Computed values

formula, symmetry, theory, states at the Fermi level [per eV per atom]
tetragonal Ir1 Ni1 Zr4, I422, r2SCAN, 1.20
tetragonal Ba1 Ni2 Sb2, I4/mmm, r2SCAN, 0.54
trigonal C1 Ge2 N1 V4, P3̄m1, r2SCAN, 0.60
hexagonal Al12 Ru4 Y3, P6₃/mmc, r2SCAN, 0.39
monoclinic Ca2 Ir1 La1 O6, P2₁/c, r2SCAN, 0.063
trigonal Al1 Ba2 Pd4 Sn1, P3̄m1, r2SCAN, 0.54
monoclinic Nb2 Ni1 P1, P2₁/m, r2SCAN, 0.53
Hf2ZrIrAu2Al3, Amm2, r2SCAN, 0.43
monoclinic Ce1 Hf1 Li2 Se4, P2/m, r2SCAN, 0.39
monoclinic At3 Ba6 Bi1 Te2, C2/m, r²SCAN+rVV10, 0.43
rhombohedral Ta1 Te8 V3, R3̄m, r²SCAN+rVV10, 0.51
TaRh2Au, P4/mmm, r2SCAN, 0.12
tetragonal P1 Pd2 Si1 Sr1, I4mm, r2SCAN, 0.41
orthorhombic Al1 Cu2 Zr2, Cmmm, r2SCAN, 0.71
tetragonal Mo4 Ta3 V1, P4/mmm, r2SCAN, 0.65
hexagonal Am1 Mg3 P3, P6₃/mmc, r2SCAN, 0.43
trigonal Al2 La3 Mg1 O9, P3̄m1, r2SCAN, 0.42
monoclinic C3 Cr2 Ti4 Zn3, C2/c, r2SCAN, 0.40
tetragonal Co1 Ga3 Ir2, P4/mmm, r2SCAN, 0.23
LaFeRhP2, I-4m2, r2SCAN, 0.72
tetragonal Hf2 Ni3 Zn1, P4mm, r2SCAN, 0.40
orthorhombic Ge6 Y5, Cmmm, r2SCAN, 0.38
hexagonal Mg2 Pt3 Sr1, P6/mmm, r2SCAN, 0.41
Ti2NbIn, P4/mmm, r2SCAN, 0.87
rhombohedral Cu3 Se1 Te3 Ti1, R3m, r²SCAN+rVV10, 0.94
orthorhombic Ag3 Ca2 Ge1, Fmmm, r2SCAN, 0.36
HfTaIr2, P4/mmm, r2SCAN, 0.68
orthorhombic Al2 Pd8 Ti1, Immm, r2SCAN, 0.42
SrLaZn10, Pmmm, r2SCAN, 0.34
NbW2Cr, F-43m, r2SCAN, 0.53
Nb3V4Fe2, P-1, r2SCAN, 0.79
monoclinic Bi2 In1 Pd7 Sb2, C2/m, r2SCAN, 0.39